Calculated properties

With DFT (r2SCAN), we obtain for an In atom (bonded to 5 O; 3.10 Å from the defect) at an O vacancy holding one H (charge +1; as H on metal; the missing O was bonded to 1 Ga and 2 Zn; nearest metals Ga at 1.8 Å, Zn at 2.1 Å, Zn at 2.8 Å, In at 3.1 Å and Ga at 3.7 Å) in low-density a-InGaZnO<sub>4</sub> (ρ = 4.75 g/cm³) (remark: such values missed their lab check, which had only other elements; a learned potential made the glass) a ¹¹⁵In NQCC (C_Q) of -141 MHz and an EFG asymmetry parameter η of 0.72.